Simulation summary

YZn2Ga2 (space group P4/nmm), (100) surface, 4.1 Å film by hybrid DFT (HSE06) (remark: doubtful: it includes the strain energy of another functional's geometry) -> specific surface energy 1.1 J/m2
Sc3Au2Cu (space group P4/mmm), (110) surface, 11.7 Å film by HSE12s -> DOS within ~0.2 eV of E<sub>F</sub> 0.577 states/eV per atom
In<sub>2</sub>AlNAs<sub>2</sub> (100) (space group No. 119), 5.9 Å thick film by HSEsol -> E<sub>vac</sub> − E<sub>VBM</sub> 5.0 eV
Ba3LaAu4 (space group P4/mmm), Ga substituting for Au (8-fold site), 1 in 16 by hybrid DFT (HSE06) -> DOS within ~0.4 eV of E<sub>F</sub> 0.639 states/eV per atom
HfMoN2 (space group P-6m2), (11-20) surface, 5.9 Å film by DFT (r2SCAN) -> work function Φ 4.0 eV
CaTiGeO<sub>5</sub> (space group No. 15) by PBE0 -> calculated largest eigenvalue gap in the neighborhood of the Fermi level 5.277 eV, calculated E<sub>LUMO</sub> − E<sub>HOMO</sub> 5.277 eV
BaN<sub>3</sub>Cl (space group No. 11), carbon substitutional on nitrogen (3-fold site), 1 of 18 replaced by r2SCAN+D3(BJ)-ATM -> energy of substitution 2.6 eV
Ag<sub>4</sub>C<sub>4</sub>N<sub>4</sub>TeS<sub>3</sub> (space group No. 6) by hybrid DFT (HSE06) -> calculated band gap 2.9 eV
GaAl<sub>5</sub>P<sub>6</sub> (space group No. 115), germanium substitutional on aluminum (site 3 of 3), 1 of 20 replaced by PET-OMat-S (machine-learned potential) -> energy of substitution 1.4 eV
Nb<sub>4</sub>Pd<sub>5</sub> (space group No. 139) by r2SCAN-L -> DOS within ~0.4 eV of E<sub>F</sub> 0.835 states/eV per atom
ScHfZr<sub>2</sub>N (space group No. 10) by r2SCAN+SOC -> DOS within ~0.4 eV of E<sub>F</sub> 0.837 states/eV per atom
LaFe<sub>3</sub>B<sub>4</sub>O<sub>12</sub> (space group No. 155), neutral iron-site vacancy, 40-atom simulation cell by DFT (r2SCAN) (remark: not the ground state) -> calculated largest eigenvalue gap in the neighborhood of the Fermi level 0.529 eV, calculated E<sub>LUMO</sub> − E<sub>HOMO</sub> 0.176 eV
iron trialuminide (FeAl<sub>3</sub>) (space group No. 136), (001) surface, 15.7 Å thick film by DFT (r2SCAN) -> specific surface energy 2.3 J/m2
Ta<sub>4</sub>MoCr (110) (space group No. 123), 4.5 Å thick film by hybrid DFT (HSE06) (remark: doubtful: it includes the strain energy of another functional's geometry) -> specific surface energy 2.8 J/m2
Ga<sub>4</sub>AlN<sub>2</sub>As<sub>3</sub> (space group No. 8) by SevenNet-l3i5 (machine-learned potential) -> V/N 18 A^3/atom
AlGa<sub>5</sub>Si<sub>6</sub>P<sub>6</sub> (space group No. 8) by DFT (PBEsol) -> hole effective mass (harmonic mean over directions) 0.271 m₀, Voigt–Reuss–Hill shear modulus 54.41 GPa, isotropic Young's modulus in the Voigt–Reuss–Hill (VRH) scheme 135.0 GPa, highest Γ-point phonon frequency of the simulation cell 500.8 cm-1, E<sub>mix</sub> (ref. AlSiP and GaSiP, both R3m) -2.128 meV/atom, Voigt-Reuss-Hill Poisson ratio ν<sub>VRH</sub> 0.241